r²SCAN predicts that Cu2PSe4 (space group I-42m) has a B_0 of 41 GPa. PBEsol gives Nb8SrO14 (space group Pbam) a B_0 of 188 GPa. r²SCAN gives Bi2Ca3O (space group Pbam) a B_0 of 42 GPa. r2SCAN+rVV10 predicts that CdSiN2 (space group I-42d) has a B_0 of 196 GPa. r2SCAN+rVV10 gives TaZr4N4 (space group I4/m) a B_0 of 249 GPa. r²SCAN predicts that HoCuS2 (space group Pnma) has a B_0 of 81 GPa. r²SCAN predicts that β-TiAl2O5 (space group Cmcm) has a B_0 of 203 GPa. r²SCAN predicts that TaMo3B2C2 (space group Amm2) has a B_0 of 331 GPa. r2SCAN+rVV10 predicts that In2TeSe4 (space group C2/m) has a B_0 of 22 GPa. r2SCAN+rVV10 predicts that Zr4C3N (space group R-3m) has a B_0 of 241 GPa. r²SCAN gives AlHf4Si (space group P4/mcc) a B_0 of 131 GPa. r²SCAN predicts that Sr6YScB6O18 (space group R-3) has a B_0 of 78 GPa.